Simulation summary

A Zn atom (with a share of the trapped electrons; neighbours O at 2.03, 2.03 and 2.30 Å; nearest metal Ga at 2.55 Å; 5.51 Å from the defect) at interstitial H (charge -1; as a hydroxyl; nearest metals Zn at 2.5 Å, Zn at 2.5 Å, Ga at 2.7 Å, In at 2.9 Å and Ga at 3.0 Å) in amorphous InGaZnO4 was studied in LAK ΔSCF on r²SCAN geometries (remark: not checked against measurements; a learned potential made the glass; it may ionize in a larger cell; metals trap two of the electrons, and in HSE06 such forms are almost never as stable as charge +1; without the cell's charged background, about 0.2 eV higher per unit of positive charge), where its Zn 2p core-level shift (CLS) from the mean Zn binding energy in the pristine film equals -0.30 eV.